Calculated properties

A (1 0 0)-oriented surface of AlIn₂As₃ (C2, no. 5) (18.9 Å film) was studied in HSE12, where its theoretical smallest direct gap equals 1.705 eV. Within SCAN+rVV10, CdSiN₂ (Pna2₁, no. 33) is found to have a theoretical smallest direct gap of 2.508 eV. The (001) surface of Ca2SiS4 (Fddd) (11.2 Å film) was studied in HSE03, where its theoretical smallest direct gap equals 3.568 eV. A (1 0 0)-oriented surface of Ga₂Ag₂SSe₃ (C2, no. 5) (10.9 Å film) was studied in rev-vdW-DF2, where its theoretical smallest direct gap equals 1.305 eV. Al₂BaS₄ (P4/nbm, no. 125) was studied in HISS+SOC, where its theoretical smallest direct gap equals 5.402 eV and its hole conductivity effective mass (directional harmonic mean) equals 0.866 m0. In experiments on Al2BaS4 (cubic, Pa-3), the band gap is 4.1 eV. A sheet of Hf4PtS10 (C2/m) (2 layers) was studied in N12-SX, where its theoretical smallest direct gap equals 2.194 eV. hexagonal BiK₃ (P6₃/mmc, no. 194) was studied in DFT-HSE06, where its theoretical smallest direct gap equals 0.478 eV. CdPb₄STe₄ (R3̄m, no. 166) was studied in vdW-DF2, where its theoretical smallest direct gap equals 0.735 eV. The (010) surface of AgCuGeSe3 (Cc) (18.1 Å film) was studied in DFT-HSE06, where its theoretical smallest direct gap equals 0.812 eV. A slab cut parallel to the (100) plane of SrTeO₄ (about 8 Å thick, with Se for the outermost O) was studied in DFT-r2SCAN, where its theoretical smallest direct gap equals 1.352 eV. Within sX-LDA, a (0 1 0)-oriented surface of Pb₄SSeTe₂ (Cm, no. 8) (11.0 Å film) is found to have a theoretical smallest direct gap of 0.889 eV. Within HISS, a (1 0 0)-oriented surface of CdC₄N₂H₄Cl₂ (C2/m, no. 12) (11.5 Å film) is found to have a theoretical smallest direct gap of 4.496 eV. Within DFT-HSE06, a (0 1 0)-oriented surface of Ir₂S₃ (Pbcn, no. 60) (12.0 Å film) is found to have a theoretical smallest direct gap of 0.929 eV. Within HISS+SOC, a (0 0 1)-oriented surface of TiWO₄ (P2₁, no. 4) (15.2 Å film) is found to have a theoretical smallest direct gap of 0.737 eV. A (112̄0)-oriented surface of HgAsP (R3m, no. 160) (5.1 Å film) was studied in GW (G0W0@PBE), where its theoretical smallest direct gap equals 1.986 eV. IrSiTe (P2₁/c, no. 14) was studied in TASK, where its theoretical smallest direct gap equals 1.640 eV. Within sX-LDA, the (101) surface of Li2O (P42/mnm) (10.0 Å film) is found to have a theoretical smallest direct gap of 4.107 eV. Within HISS, a (0 0 1)-oriented surface of HgCsBrI₂ (P2₁/m, no. 11) (8.2 Å film) is found to have a theoretical smallest direct gap of 3.885 eV. In₃ScY₂Se₆ (C2/m, no. 12) was studied in HISS, where its theoretical smallest direct gap equals 1.674 eV and its hole conductivity effective mass (directional harmonic mean) equals 0.219 m0. A (112̄0)-oriented surface of ordered MgSe₀.₂₅Te₀.₇₅ (R3m, no. 160) (11.2 Å film) was studied in HSEsol, where its theoretical smallest direct gap equals 3.151 eV. Within DFT-HSE06, the (100) surface of Mg2Zn3S5 (Imm2) (3.9 Å film) is found to have a theoretical smallest direct gap of 4.245 eV. Within HSE12, a (0 1 0)-oriented surface of Rb₂Se₅ (C2/m, no. 12) (8.5 Å film) is found to have a theoretical smallest direct gap of 2.078 eV. Within HSEsol, a (101̄0)-oriented surface of Zn₂MgF₆ (P3̄1m, no. 162) (4.4 Å film) is found to have a theoretical smallest direct gap of 6.772 eV. Within HSE12, a (0 1 0)-oriented surface of In₂Cs₂As₂O (C2/m, no. 12) (10.8 Å film) is found to have a theoretical smallest direct gap of 1.782 eV.